Calculated properties

* In2Ga6AsPSb6 (Imm2): GGA-PBEsol ΔH_mix relative to InGa3PSb3 (Amm2) and InGa3AsSb3 (Amm2) 0.354 meV/atom